Computed values

Hg6As2BrCl2 (space group P-1) / r2SCAN+rVV10 / calculated band gap: 0.00 eV
Sr2CrNpS6 (space group P21/c) / r²SCAN / calculated band gap: 0.44 eV
PbGaBrCl4 (space group C2/m) / r2SCAN+rVV10 / calculated band gap: 3.84 eV
Ni12ZnAs3 (space group P4/mmm) / r²SCAN / calculated band gap: 0.00 eV